At the HSE06 level, Nb4Ga3 [P6/mmm] (+1% uniaxial strain along [1-100]) shows a calculated band gap of 0.00 eV.

At the HSE06 level, Na5InF8 [I-4] shows a calculated band gap of 6.82 eV.

At the OFR2 level, Ca3Fe2O5Br2 [I4/mmm, No. 139] shows a calculated band gap of 0.00 eV.

At the M06-2X level, C14H14Cl2N2OHg [P-1, No. 2] (cell parameters taken from C14H14Cl2N2OZn) shows a calculated band gap of 5.22 eV.

At the PBEsol+DMFT level, SiMnSe4 [C2/m] (+1% biaxial strain in the (100) plane, other dimensions held) shows a calculated band gap of 0.00 eV.

According to HSE03, ordered Cd0.5Hg0.5Te [P4/mmm, No. 123] has a calculated band gap of 0.00 eV.

According to r2SCAN, ZrVNi2Ge4 [P4mm, No. 99] (cell parameters taken from ZrTiNi2Ge4) has a calculated band gap of 0.00 eV.

According to PBEsol, Hf2CoNiSi4 [Pm, No. 6] has a calculated band gap of 0.00 eV.